{"formula": "amorphous indium gallium zinc oxide with an atomic ratio of In:Ga:Zn = 2:1:1", "case": "O atom (bonded to 4 In; 2.86 Å from the defect) at an O vacancy holding two H (charge +2; as one H on metal and a hydroxyl; the missing O was bonded to 2 In and 2 Zn; nearest metals Zn at 1.9 Å, In at 2.2 Å, In at 2.2 Å, Zn at 2.6 Å and Zn at 3.5 Å)", "xc": "LAK on r2SCAN geometries", "remark": "such values missed their lab check; a learned potential made the glass; the sign means little, as η is near 1", "C_Q(¹⁷O) [MHz]": 1.98}
{"formula": "amorphous Ga2O3", "case": "O atom (bonded to 4 Ga; 3.22 Å from the defect) at an O vacancy (charge 0; the missing O was bonded to 3 Ga; nearest metals Ga at 1.6 Å, Ga at 1.6 Å, Ga at 1.9 Å, Ga at 3.4 Å and Ga at 3.5 Å)", "xc": "HSE06 on r2SCAN geometries", "remark": "such values missed their lab check; a learned potential made the glass", "C_Q(¹⁷O) [MHz]": 2.31}
{"formula": "amorphous In-Ga-Zn oxide (In:Ga:Zn = 2:2:1)", "case": "O atom (neighbours Ga at 1.91 Å (which has 4 O), Ga at 1.96 Å (5 O), Zn at 1.96 Å (5 O), Zn at 2.23 Å (3 O); 3.18 Å from the defect) at interstitial H (charge -1; as H on metal; nearest metals Zn at 1.6 Å, In at 2.0 Å, In at 3.3 Å, Ga at 3.4 Å and In at 3.6 Å)", "xc": "LAK on r2SCAN geometries", "remark": "such values missed their lab check; a learned potential made the glass; usually not the lowest form at this charge; includes a lasting rearrangement of the glass", "C_Q(¹⁷O) [MHz]": 1.59, "electric field gradient asymmetry parameter": 0.68}
{"formula": "amorphous indium-gallium oxide (3:1 In:Ga)", "case": "O atom (of a hydroxyl; neighbours In at 2.20 Å (which has 6 O), In at 2.27 Å (6 O), In at 2.37 Å (5 O); H at 0.977 Å; 0.98 Å from the defect) at interstitial H (charge +1; as a hydroxyl; nearest metals In at 2.5 Å, In at 2.7 Å, In at 2.7 Å, In at 2.9 Å and In at 3.2 Å)", "xc": "LAK on r2SCAN geometries", "remark": "such values missed their lab check; a learned potential made the glass", "C_Q(¹⁷O) [MHz]": -6.10, "electric field gradient asymmetry parameter": 0.47}